DFT results

1. AgCrZrS4 in P2, no. 3: r²SCAN TN 37 K, mean-field critical temperature 101 K, paramagnetic Curie–Weiss temperature 80 K, magnon bandwidth W 27 meV, fastest spin-wave speed 3.1 km/s, slowest magnon speed 0.31 km/s